With MACE-MPA-0 (machine-learned potential), we obtain for tetragonal SrZrO3 (space group I4/mcm) (-1% uniaxial strain along [110]) a ΔE vs. the undeformed cell of 1.022 meV/atom and a stress along the uniaxial loading direction (positive for tension) of -2.281 GPa.
Calculations on AlSe2Tl (space group I4/mcm) ((100) plane strained biaxially by +2.25%) with DFT-PBEsol yield a ΔE vs. the undeformed cell of 5.876 meV/atom and an average in-plane stress (tensile positive) of 1.593 GPa.
Calculations on Al2Au3Cu2Pd2 (space group P3m1) (+1.5% uniaxial deformation along [0001], cell otherwise fixed) with EAM (force field) yield a ΔE vs. the undeformed cell of 1.834 meV/atom and a stress along the uniaxial loading direction (positive for tension) of 2.471 GPa.
With PET-OMat-S (machine-learned potential), we obtain for NbCrN (space group P4/nmm) (-1.2% biaxial strain in the (001) plane) a ΔE vs. the undeformed cell of 6.789 meV/atom and an average in-plane stress (tensile positive) of -8.243 GPa.
Calculations on Al2AsP (space group P3m1) (+2% biaxial strain in (0001), no Poisson relaxation) with DFT-r2SCAN yield a ΔE vs. the undeformed cell of 10.79 meV/atom and an average in-plane stress (tensile positive) of 3.811 GPa.
With MACE-MPA-0 (machine-learned potential), we obtain for CuPdSn8 (space group C222) (+2.4% axial strain in the [100] direction) a ΔE vs. the undeformed cell of 1.921 meV/atom and a stress along the uniaxial loading direction (positive for tension) of 1.038 GPa.
Calculations on ThSbTe (space group P4/nmm) (-1% biaxial strain in the (100) plane) with SevenNet-0 (machine-learned potential) yield a ΔE vs. the undeformed cell of 1.159 meV/atom and an average in-plane stress (tensile positive) of -0.604 GPa.
Calculations on CoNiSi4 (space group R-3m) ((10-10) plane strained biaxially by -0.5%) with SevenNet-l3i5 (machine-learned potential) yield a ΔE vs. the undeformed cell of 0.390 meV/atom and an average in-plane stress (tensile positive) of -0.932 GPa.
With CHGNet 0.3.0 (machine-learned potential), we obtain for HgInPt (space group P3m1) ((0001) plane strained biaxially by -2.4%) a ΔE vs. the undeformed cell of 3.165 meV/atom and an average in-plane stress (tensile positive) of -0.942 GPa.
With PET-OMat-S (machine-learned potential), we obtain for rutile NiF2 (space group P42/mnm) (+0.8% uniaxial strain along [110]) a ΔE vs. the undeformed cell of 0.403 meV/atom and a stress along the uniaxial loading direction (positive for tension) of 1.402 GPa.
With EAM (force field), we obtain for γ-titanium monoaluminide (+2% axial strain in the [100] direction) a ΔE vs. the undeformed cell of 3.327 meV/atom and a stress along the uniaxial loading direction (positive for tension) of 3.049 GPa.
With SevenNet-l3i5 (machine-learned potential), we obtain for CaMnTe2 (space group C2/m) (-2.25% uniaxial deformation along [010], cell otherwise fixed) a ΔE vs. the undeformed cell of 3.000 meV/atom and a stress along the uniaxial loading direction (positive for tension) of -1.493 GPa.
Calculations on rock-salt potassium fluoride (+2% uniaxial deformation along [001], cell otherwise fixed) with PET-OMAD-S+D3(BJ) (machine-learned potential) yield a ΔE vs. the undeformed cell of 1.663 meV/atom and a stress along the uniaxial loading direction (positive for tension) of 1.417 GPa.
With CHGNet 0.3.0 (machine-learned potential), we obtain for SrRuO3 (space group Imma) (+1.5% biaxial strain in the (001) plane) a ΔE vs. the undeformed cell of 3.002 meV/atom and an average in-plane stress (tensile positive) of 2.551 GPa.
With PBE+D3(BJ), we obtain for rutile SnO2 (space group P42/mnm) (+0.8% uniaxial strain along [001]) a ΔE vs. the undeformed cell of 0.661 meV/atom and a stress along the uniaxial loading direction (positive for tension) of 2.241 GPa.
Calculations on CdHgS2 (space group P63mc) (sheared by +0.75% between the [0001] and [11-20] axes) with Stillinger-Weber (force field) yield a ΔE vs. the undeformed cell of 0.129 meV/atom and a τ of 0.222 GPa.
With MACE-MPA-0 (machine-learned potential), we obtain for AlGaO3 (space group Cm) ((001) plane strained biaxially by +1.5%) a ΔE vs. the undeformed cell of 5.073 meV/atom and an average in-plane stress (tensile positive) of 5.202 GPa.
With DFT (LDA), we obtain for hexagonal boron nitride (-1.6% axial strain in the [11-20] direction) a ΔE vs. the undeformed cell of 6.344 meV/atom and a stress along the uniaxial loading direction (positive for tension) of -14.40 GPa.
With RPBE, we obtain for Zn2TeSe (space group P-4m2) (+0.5% biaxial strain in the (100) plane) a ΔE vs. the undeformed cell of 0.386 meV/atom and an average in-plane stress (tensile positive) of 0.427 GPa.
With PET-OMAD-S (machine-learned potential), we obtain for orthorhombic tridymite (silicon(IV) oxide) (space group C2221) (-4.5% axial strain in the [010] direction) a ΔE vs. the undeformed cell of 5.428 meV/atom and a stress along the uniaxial loading direction (positive for tension) of -2.478 GPa.
With SevenNet-l3i5 (machine-learned potential), we obtain for Br3Ca2PSn (space group P4/mmm) (-0.75% axial strain in the [100] direction) a ΔE vs. the undeformed cell of 0.364 meV/atom and a stress along the uniaxial loading direction (positive for tension) of -0.534 GPa.
Calculations on lanthanum zirconium oxide (space group Fd-3m) (-2.4% axial strain in the [001] direction) with PET-OMAD-S (machine-learned potential) yield a ΔE vs. the undeformed cell of 3.854 meV/atom and a stress along the uniaxial loading direction (positive for tension) of -3.658 GPa.
With PET-MAD-S 1.6 (machine-learned potential), we obtain for CMoNNb (space group P3m1) ((0001) plane strained biaxially by -2.4%) a ΔE vs. the undeformed cell of 17.59 meV/atom and an average in-plane stress (tensile positive) of -10.80 GPa.
Calculations on BaHfO6SrTi (space group Pmmm) (+1.5% axial strain in the [001] direction) with DFT-PBEsol yield a ΔE vs. the undeformed cell of 2.567 meV/atom and a stress along the uniaxial loading direction (positive for tension) of 4.185 GPa.